Computed values

compound	case	theory	remark	(+2/+1) charge transition level above the VBM at +2% biaxial strain in the (001) plane [eV]
zircon-type ZrSiO₄	complex of an Al atom occupying a Si lattice site and an O vacancy, charge-state-specific ground-state geometry	DFT-HSE06	the supercell may bias an open shell's anisotropy; it may have changed its form; not checked against measurements	0.793